| Compound | Symmetry | Case | Theory | Remark | Result |
|---|---|---|---|---|---|
| cubic Mo | Im-3m, no. 229 | substitutional Fe | r2SCAN + defect scattering theory | - | residual resistivity in the dilute limit 2.97 μΩ cm per at.% |
| N2 adsorbed on Al/Ir-terminated IrAl(110) | - | - | detailed balance with unit sticking on r2SCAN+rVV10//rev-vdW-DF2 | the same calculation in rev-vdW-DF2 missed its lab check on binding energies | log10 of the desorption rate constant in s⁻¹ (200 °C) 8.6; log10 of the desorption rate constant in s⁻¹ (300 °C) 9.8; log10 of the desorption rate constant in s⁻¹ (400 °C) 10.5 |